Calculated properties

A random alloy of Zn0.5Mn0.5S (space group F-43m) was studied in DFT-r2SCAN, where its formation energy equals -1.0 eV/atom.
Within DFT-r2SCAN, a random alloy of Ta0.25Zr0.75Ir3 (space group Pm-3m) is found to have a formation energy of -0.8 eV/atom.
lead cadmium iodide (Pb2CdI6) (space group P-31m) was studied in r2SCAN+rVV10, where its formation energy equals -0.7 eV/atom.
A random alloy of Cu2Zn0.75Co0.25GeS4 (space group I-42m) was studied in DFT-r2SCAN, where its formation energy equals -0.5 eV/atom.
A random alloy of Pb0.244Ca0.756Se (space group Fm-3m) was studied in r2SCAN+rVV10, where its formation energy equals -1.9 eV/atom.
Within DFT-r2SCAN, AgZn2InS4 (space group I-42m) is found to have a formation energy of -0.8 eV/atom.
Within DFT-r2SCAN, strontium titanium oxide (Sr4Ti4O11) (space group Amm2) is found to have a formation energy of -3.3 eV/atom.
Within DFT-r2SCAN, a random alloy of Al3.5B0.5C3 (space group R-3m) is found to have a formation energy of -0.1 eV/atom.